Calculated properties

- Sc4Pt2Cu (R-3m): DFT (r2SCAN) colour parameter L* 69, a* 10, CIE b* 11, CIE 1976 a,b chroma 15
- Ge2 Ni3 Sr1 (C2/m): DFT (r2SCAN) colour parameter L* 76, a* 2, CIE b* 9, CIE 1976 a,b chroma 9